{"formula": "Ga₃AlAs₄", "sg": "P3m1", "xc": "DFT (LDA)", "computed Eg [eV]": 0.6, "experiment": "Ga0.75Al0.25As (alloy, F-43m): band gap 1.81 eV (film, 300 K, direct, reflectivity)"}
{"formula": "Zn₄S₃Se", "sg": "P3m1", "xc": "Stillinger-Weber (force field)", "C44 [GPa]": 26.69, "isotropic Poisson ratio (VRH)": 0.347, "longitudinal wave speed cL in a polycrystal [km s⁻¹]": 5.261, "transverse wave speed cT in a polycrystalline solid [km s⁻¹]": 2.543, "Debye temperature from elastic constants [K]": 310.5}